Simulation summary

β-Ga2O3 (C2/m), S on O's site next to a vacancy of Ga, on the Ga site with 4 O neighbours at a mean 1.84 Å and the O site with 3 Ga neighbours at a mean 1.91 Å, net spin 0 μB at charge -1 and 1 μB at charge -2, in a metastable form at charge -1 / r²SCAN (remark: the same atoms are lower as another defect; a lower electronic state was found; one charge is never the lowest (negative U); such energies were too low in their lab check) / vertical photoionization energy (electron release from charge -2): 2.84 eV
ordered Hf0.5Zr0.5O2 (#7), vacancy–vacancy defect pair (v_O–v_O), O sites coordinated by 2 Hf + 1 Zr (mean bond 2.11 Å) and by 2 Hf + 2 Zr (mean bond 2.19 Å), magnetic moment 0 μB for q = -2 and 1 μB for q = -3 / HISS (remark: one charge is never the lowest (negative U); such values missed their lab check) / vertical photoionization energy (electron release from charge -3): 1.31 eV
anatase (TiO2), Zn-on-Ti substitution, net spin moment: 2 μB for charge +2, 1 μB for charge +1 / HSE06 (remark: the same atoms are lower as another defect; the host also self-traps holes; such energies were too low in their lab check) / vertical photoionization energy (hole release from charge +2): 2.03 eV
monoclinic HfO2 (P21/c), N on O's site next to Ta on Hf's site, on the O site with 4 Hf neighbours at a mean 2.20 Å, net spin 1 μB at charge -1 and 2 μB at charge -2 / HISS (remark: the pair isn't bound at some charges; such values missed their lab check) / vertical photoionization energy (electron release from charge -2): 1.21 eV
monoclinic ZrO2 (P21/c), As on O's site, on the O site with 3 Zr neighbours at a mean 2.09 Å, net spin 1 μB at charge +6 and 0 μB at charge +5, in a metastable form at charge +6 / HISS (remark: it has rearranged away from the named sites; one charge is never the lowest (negative U); an unsure charge correction; the host also self-traps holes; such values missed their lab check) / vertical photoionization energy (hole release from charge +6): 1.91 eV
diamond-cubic Ge (Fd-3m), S on Ge's site next to interstitial F, net spin 1 μB at charge 0 and 0 μB at charge -1 / DD-r2SCAN (remark: one charge is never the lowest (negative U); it has rearranged away from the named sites; such values missed their lab check) / vertical photoionization energy (electron release from charge -1): 0.56 eV / vertical emission energy if radiative (hole capture at charge -1): 0.15 eV
InGaZnO4 (#10), Al–vacancy defect pair (Al_Ga–v_Ga), ordered cation arrangement, net magnetization 1 μB (q = 0), 0 μB (q = -1) / HSE06 (remark: one charge is never the lowest (negative U); such energies were too low in their lab check) / vertical photoionization energy (electron release from charge -1): 2.55 eV / vertical emission energy if radiative (hole capture at charge -1): 0.47 eV
zinc-blende GaAs (F-43m), O on As's site next to a vacancy of As, net spin 0 μB at charge 0 and 1 μB at charge -1 / DD-r2SCAN (remark: one charge is never the lowest (negative U); the same atoms are lower as another defect; such values missed their lab check) / vertical photoionization energy (electron release from charge -1): 0.55 eV / vertical emission energy if radiative (hole capture at charge -1): 0.79 eV